Calculated properties

| Crystal | Space group | System | Functional | Remark | Result |
|---|---|---|---|---|---|
| CaZn₄Ge₃ | #123 | - | HSEsol | - | electronic density of states near the Fermi level (within about 0.4 eV) 0.143 states/eV per atom |
| CuPbF₆ | #2 | neutral lead on the copper site (Pb_Cu), calculated in a cell of 32 atoms | DFT (PBEsol) | - | mean outward relaxation of the nearest neighbours around the defect 0.338 Å; maximum change in position of a host atom 0.487 Å |
| SrIn₂I₄(100) surface | #12 | 6.1 Å thick | hybrid DFT (HSE06) | - | ionization potential 6.2 eV |
| niobium diselenide | #194 | bismuth-for-selenium substitution (Bi_Se) (site 2 of 2), 1/32 substitution | PET-MAD-S 1.6 (machine-learned potential) | doubtful: it includes the strain energy of another functional's geometry | substitution energy E_sub 2.1 eV |
| MgZn7Se2Te6 | Cm | B substituting for Zn (site 6 of 7), 1 in 14 | hybrid DFT (HSE06) | - | calculated largest energy gap near the Fermi level 1.595 eV; calculated E_LUMO − E_HOMO 0.000 eV |
| cobalt monosilicide | #62 | - | DFT (PBEsol) | - | cell volume per atom 11 Å³ per atom |
| Ca₂Au₃Ga₄Al | #115 | neutral missing calcium atom (v_Ca), supercell size: 30 atoms, reference: pure elements | r2SCAN+rVV10 | doubtful: it includes the strain energy of another functional's geometry | E_f 3.6 eV |
| Pt₅Au₄(100) surface | #139 | 8.5 Å thick | vdW-DF3-opt2 | doubtful: it includes the strain energy of another functional's geometry | surface energy γ 2.0 J/m² |